DFT results

rearranged NH2/NH-functionalized a-Si3N4 surface, one impact of a neutral 35 eV Ar atom, incident along the normal, on a line that passes 1.12 Å from N 4.2 Å below the top and 0.41 Å from Si 5.2 Å below the top, slab at 0 K; r2SCAN molecular dynamics (remark: one trajectory, not a mean; a learned potential made the glass); maximum depth d_max of Ar below the topmost host atom (negative above it) 4.33 Å; projectile–H distance of closest approach 1.81 Å; projectile–N distance of closest approach 1.75 Å; projectile–Si distance of closest approach 1.62 Å; energy of the most energetic Si recoil in the target 3.89 eV; energy of the most energetic N recoil in the target 6.99 eV
surface reaction SiOC(CH3)(CHC(CH3)(O))(ads) → acac(ads) + Si(ads) on Pt(111), acac: acetylacetonate; rev-vdW-DF2 (remark: not checked against measurements); surface reaction energy ΔE, each adsorbate in its own cell 0.68 eV
α-Al2O3, lanthanum–hydrogen defect pair (La_Al–H_i), charge 0, spin 1/2, about C1 symmetry, nucleus: O with 4 Al at 1.87 to 1.97 Å and 1 H at 2.02 Å, 2.02 Å from the atom with the most spin; HSE (remark: this charge is never the stable one); integrated p spin density inside the atomic PAW sphere 0.046 electrons
amorphous GaZnO_x (Ga/Zn = 2/1), O atom (bonded to 1 Ga and 3 Zn at 1.86 to 2.11 Å), defect-free, quenched sample 5; HSE06 on r2SCAN geometries (remark: such values missed their lab check; a learned potential made the glass); ¹⁷O quadrupole coupling C_Q (eQV_zz/h) -2.29 MHz
amorphous InGaZnO4 of low density (5.24 g/cm³), O atom (neighbours Ga at 1.82 Å (which has 4 O), Ga at 1.85 Å (4 O), Zn at 1.94 Å (4 O)), defect-free, quenched sample 7, 1 eV broadening, energy scale calibrated to ZnO's measured peak; LAK with a full core hole on r2SCAN geometries (remark: such values missed their lab check; a learned potential made the glass); O K-edge onset energy (σ = 0.25 Mb) 532.65 eV; O K-edge absorption centroid position in the 528–548 eV window 538.59 eV; photon energy of the 1st of 2 absorption maxima at the oxygen K edge 535.9 eV; energy position of oxygen K-edge XANES peak 2 of 2 538.1 eV
single W adatom on the Cu(100) surface alloy with 25 at.% Mg in the outermost layer; r2SCAN+rVV10 (remark: the adatom is metastable, as it's lower once it enters or rearranges the surface; functionals disagree on its spin; the added element's arrangement is assumed); shortest interatomic distance to Cu at the equilibrium adsorption site (lowest in energy) 2.43 Å; zad − z_top(clean) at the lowest-energy site 1.43 Å; Bader partial charge at the energetically preferred site -0.15 e; absolute value of the Hirshfeld-projected spin moment on the adatom, most stable site 3.42 Bohr magnetons
SiH3CH3* → CH3* + SiH3* on Si-terminated NiSi2(111) with 5.2 CH2CHCH2 nm⁻² preadsorbed, 1.15 nm² cell; harmonic transition-state theory on r2SCAN+rVV10//rev-vdW-DF2 (remark: the same calculation in rev-vdW-DF2 missed its lab check on clean surfaces' barriers; the surface itself rearranges; the layer has a lower arrangement that the search missed; the barrier may be too high, as the path starts above the reactants' lowest state; the layer rearranges into a higher form than its reference, and a lower one may exist; the search may have missed a lower arrangement of the layer); log10 k_fwd (s⁻¹) at 200 °C -23.7; log10 k_fwd (s⁻¹) at 300 °C -17.8; log10 k_fwd (s⁻¹) at 400 °C -13.6; lg(k_rev/s⁻¹) at 300 °C, site-normalised, unit coverages -16.4
α-cristobalite SiO2(101) surface with 4.9 single silanol groups/nm², reaction O-SiH2(NHtBu)* + NH2 → O-SiH(NHtBu)* + NH3 (hydrogen abstraction by a radical; following O-H* + SiH2(NHtBu)2 → O-SiH2(NHtBu)* + tBuNH2; the grafted Si is bonded to one O of the surface), 1.63 nm² cell; r2SCAN+rVV10; vacuum-referenced highest occupied level of the unreacted slab -6.45 eV; position of the initial slab's lowest empty electronic state relative to E_vac -1.18 eV; μz(TS) − μz(initial surface) per cell with z pointing out of the surface -0.23 e Å
monoclinic ZrO2(001) bearing 7.5 bridging OH per nm² (hydroxylated), reaction O-H* + Ti(NMe2)4 → O-Ti(NMe2)3* + HNMe2 (first ligand exchange), 1.07 nm² cell; r2SCAN+rVV10 (remark: this method missed its lab check on barriers; no saddle was found; the barrier from the intact adsorbed state is unknown; the path ends above the lowest product, and the step's own rise may be far lower); maximum rise in energy from any state to a later one on the full reaction and desorption profile 0.46 eV
initially bare Mo(100), then modified (added N: 1.3 per nm²), recoil ejection of MoN from the surface, kick along the outward normal to the group MoN as a whole with ligands that it shared with its neighbours, which has 9 Mo-Mo and 4 N-Mo bonds to the surface and whose Mo lies 0.60 Å below the highest atom, 0.79 nm² cell at 0 K; RPBE on r2SCAN geometries (remark: the same calculation in r2SCAN missed its lab check on differences between elements' cohesive energies); energy required to fully detach neutral MoN without re-optimisation of either fragment 10.11 eV
missing oxygen atom near the interface of o-Hf0.5Zr0.5O2(100) on a-Al2O3, 5.1 Å into the amorphous Al2O3 from interface 1, at a site bonded to 3 Al; HSE (remark: one site in one model; shallow levels aren't counted; a nearby site is lower; a lower state of another sort isn't counted; a lower structure may be missing); stable charge state with the Fermi level at the VBM of orthorhombic Hf0.5Zr0.5O2 2 e; lowest-energy charge state with the Fermi level at the conduction-band minimum of orthorhombic Hf0.5Zr0.5O2 0.00 e
amorphous In-Ga-Zn oxide (In:Ga:Zn = 3:1:2), Zn atom (bonded to 5 O; 3.92 Å from the defect) at an O vacancy (charge +2; the missing O was bonded to 2 In and 1 Zn; nearest metals Zn at 2.2 Å, In at 2.6 Å, In at 2.6 Å, Zn at 2.9 Å and In at 3.1 Å); LAK on r2SCAN geometries (remark: such values missed their lab check; a learned potential made the glass); ⁶⁷Zn NQCC (C_Q) 16.7 MHz
F_ad on the (100) face of W, 1.2 F atoms/nm², most stable site; rev-vdW-DF2 (remark: this method missed its lab check on pure metals); ΔE_ads(F) referenced to HF(g) − ½ H2(g), exothermic negative -1.76 eV
amorphous In-Ga oxide (In:Ga = 1:2), Ga atom (bonded to 5 O; 2.72 Å from the defect) at an O vacancy holding two H (charge +2; as one H on metal and a hydroxyl; the missing O was bonded to 2 In and 1 Ga; nearest metals Ga at 1.9 Å, In at 2.3 Å, In at 2.4 Å, In at 3.4 Å and Ga at 3.5 Å); r²SCAN (remark: not checked against measurements; a learned potential made the glass; includes a lasting rearrangement of the glass; without the cell's charged background, about 0.2 eV higher per unit of positive charge; with the core hole its sign may differ); Ga 1s XPS binding energy shift (initial-state approximation) referenced to the mean of all Ga sites in the defect-free film 0.05 eV; initial-state Ga 1s core-level shift (CLS) from the same atom's binding energy in the pristine structure -0.31 eV
4H-SiC, fluorine–germanium defect pair (F_C–Ge_Si), 4H polytype, charge +1, on the C site with 4 Si at 1.89 Å and the Si site with 4 C at 1.89 to 1.90 Å, atom: F with 2 Si at 1.79 to 1.80 Å, part of the defect; r²SCAN; ground-state Bader charge of F -0.99 e
wurtzite AlN (space group P63mc), boron–calcium defect pair (B_Al–Ca_Al), charge 0, spin 1/2, about Cs symmetry, nucleus: Ca with 4 N at 2.19 to 2.26 Å, part of the defect, 3.0 Å from the atom with the most spin; r2SCAN on HSE06 geometries; ⁴³Ca quadrupolar coupling constant CQ -1.81 MHz; Voronoi spin population of the atom 0.000 electrons